Simulation summary

crystal & system & functional & remark & result \\
\hline
Si–C cleavage reaction Si(OSiH3)3–CH3 + H2O in aqueous solution (ethylenediamine-assisted, cluster model of low-k OSG) & 3 additional explicit H₂O, etchant at 1 mol L⁻¹, associative reaction path & PBE0-D3(BJ)/SMD//B3LYP-D4 & this method missed its lab check & reactant-complex free energy at 25 °C, referenced to the free reactants 27.9 kJ/mol; relative Gibbs energy of TS1 (Si-O bond forming and H transfer, 25 °C, separated reactants taken as zero) 75.2 kJ/mol; relative Gibbs energy of the intermediate adduct (25 °C, separated reactants taken as zero) 55.0 kJ/mol; Gibbs free energy change ΔG on going from the separated reactants to the second TS (Si–C scission and hydrogen transfer) at 25 °C 153.7 kJ/mol; ΔG(separated reactants → product complex) at 25 °C -72.2 kJ/mol \\
aqueous cleavage of the Si-O bond of SiF2-O in the ring SiF2O(SiH2O)3 (a cluster model of SiO2) by water & associative route in pure H₂O, 3 explicit waters in addition to the reactants & PBE0-D3(BJ)/SMD//B3LYP-D4 & this method missed its lab check & reactant-complex free energy at 25 °C, referenced to the free reactants 21.0 kJ/mol; G_rel of the 1st TS (forming Si–O bond, 25 °C, zero at separated reactants) 37.3 kJ/mol; Gibbs free energy of the first intermediate (adduct) relative to the separated reactants at 25 °C 21.3 kJ/mol; ΔG(separated reactants → TS2) at 25 °C (H transfer) 20.3 kJ/mol; G(INT2, adduct) − G(separated reactants) at 25 °C 18.6 kJ/mol; Gibbs free energy change from the isolated reactants to the third transition state (coupled Si-O cleavage and H transfer) at 25 °C 47.3 kJ/mol \\